Simulation summary

Compound; Symmetry; Case; Theory; Remark; Result
V_O+F near the interface of Al2O3 and As-terminated In0.5Ga0.5As(001); -; a-Al2O3 region, 2.8 Å from interface 1 (top face of As-terminated In0.5Ga0.5As(001) facing Al2O3); r²SCAN; "one site in one model; not checked against measurements"; "binding energy relative to an isolated F atom (positive if bound) with the Fermi level at the valence band maximum of In0.5Ga0.5As 6.35 eV; binding energy relative to an isolated F atom with the Fermi level at midgap of In0.5Ga0.5As (positive = bound) 6.26 eV; F binding energy E_b (free-atom reference, positive if bound, E_F at the In0.5Ga0.5As CBM) 6.16 eV"
W2C; P-31m; Zr migration by the vacancy mechanism, on W's site, paired with a vacancy of W; optB86b-vdW on r2SCAN geometries; the same calculation in r2SCAN missed its lab check; activation energy of diffusion at a fixed vacancy concentration 2.98 eV
a single Mn adatom on Ir(111) under 3% of biaxial compression; -; -; PBEsol; not checked against measurements; E_a for hopping along the fast-diffusion direction 0.170 eV
AlN; P63mc; ordered alloy with Be on 1 of 8 Al sites, wurtzite structure, neutral Al7BeN8 cell of symmetry P3m1, in tension along [0001], other stresses relaxed; RPBE; the cell distorts with no load, and only one orientation of that was followed; "σ_true (tension, ε = 5%) 10.8 GPa; σ_true (tension, ε = 7.5%) 16.3 GPa; σ_true (tension, ε = 10%) 21.5 GPa; σ_true (tension, ε = 12.5%) 25.7 GPa"
2D MoS2 (one layer) with added Cl at 8.6 nm⁻²; -; recoil ejection of MoCl5 from the surface, COM kick to MoCl5 along the outward normal, E_recoil = 1.24 eV, 1 Mo-S bond to slab, group's Mo at depth 1.66 Å from topmost atom, A_cell = 1.40 nm², T = 0 K, one run; r2SCAN molecular dynamics; -; "E_kin,⊥(MoCl5) at t = 810.12 fs 0.16 eV; E_kin,⊥(MoCl5) at t = 958.75 fs 0.14 eV"
wurtzite GaN; P63mc; Fe on Ga's site next to P on N's site, charge -1, spin 2, about Cs symmetry, nucleus: Ga with 4 N at 1.90 to 1.96 Å, 3.22 Å from the atom with the most spin, mean of 2 alike; r2SCAN on HSE06 geometries; "the isotropic part lacks core polarization; in a test radical the isotropic part was over 25% off the all-electron value"; "⁶⁹Ga isotropic hyperfine coupling 12.2 MHz; dipolar hyperfine coupling T(⁶⁹Ga) (A∥ = A_iso + 2T) 0.78 MHz"
ZnO; -; Li-Mg pair (LiZn–MgZn), charge 0, spin 1/2, about Cs symmetry, nucleus: Zn with 4 O at 1.94 to 2.01 Å, 2.01 Å from the atom with the most spin, mean of 2 alike; DD-PBE0 on HSE06 geometries; -; "eQV_zz/h (⁶⁷Zn) 17.7 MHz; Voronoi spin population of the atom 0.008 electrons"
the aqueous cleavage of the In-N bond of InF2(H2O)-NHIn(OH)2(H2O) (a cluster model of InN) by HF with H3O⁺; -; 3 further explicit waters, etchant at 1 mol/L, its parts already together, a path on which the metal first binds the new group; r2SCAN-D4/SMD//B3LYP-D4; "this method missed its lab check; the change with temperature is unreliable; the metal has fewer neighbors than in many solids, so may react far more easily than its film; the metal may hold too few waters; ωB97M-V's barriers on metals are below measured ones; forms with a further bridge, which can be much lower, were left out"; log10 of the Eyring rate constant per bond (s⁻¹) at 80 °C and 1 M preassociated etchant 1.1
a single Ti adatom at a B step (with a triangular microfacet) of Ru(0001); -; -; transition-state theory on RPBE with PBEsol's prefactor; the same calculation in r2SCAN+rVV10 missed its lab check on barriers; "hop-over (roll-over) step-descent rate per path at 25 °C 0.68 s⁻¹; hop-over (roll-over) step-descent rate per path at 100 °C 240 s⁻¹; hop-over (roll-over) step-descent rate per path at 250 °C 190000 s⁻¹; hop-over (roll-over) step-descent rate per path at 400 °C 7.9e+06 s⁻¹"
amorphous SiO2 with 4.1 OH per nm²; -; "band of the bend of OH bonded to Si (mixed with the bend of OH bonded to Ru and Si; Si-O stretch of OH bonded to Si; the higher in wavenumber of 2 such; one mode per cell) at the reacting site before the step O-H* + O-Ru(C5H5)* → (O)2Ru* + CpH (earlier: RuCp2 binds at O-H and loses Cp as CpH), 1.5 nm² cell"; rev-vdW-DF2; "not checked against measurements; one small patch, and a learned potential made the glass"; infrared intensity per cell for polarization perpendicular to the surface 0.0 km/mol
bare molybdenum (110) substrate; -; "band of the rock of CH3 bonded to Mo and Si (mixed with the rock of CH3 bonded to Si; the higher in wavenumber of 2 such; one mode per cell) at the reacting site before the step F* + SiMe3* → SiMe3F (earlier: SiMe3F dissociates at its bond to F), supercell cross-section 1.1 nm²"; PBEsol; such values missed their lab check in r2SCAN+rVV10; wave number (harmonic) 823 cm-1
monoclinic HfO2; -; N-Sn pair (NO–SnHf), charge +2, spin 1/2, on the O site with 3 Hf at a mean 2.08 Å, about C1 symmetry, nucleus: O with 3 Hf at 2.05 to 2.11 Å, 2.71 Å from the atom with the most spin; HSE06; -; "¹⁷O HFC principal value A_ii (lowest in magnitude) -3.92 MHz; ¹⁷O HFC principal value A_ii (second largest in magnitude) -3.99 MHz; largest-magnitude principal value of the ¹⁷O hyperfine tensor -18.2 MHz; core correction A_1c to the ¹⁷O Fermi-contact hyperfine coupling 3.72 MHz"